alpha-AlF₃, Li interstitial
functional: HSE06
d_NN(Li–F) at q = +1: 1.99 Å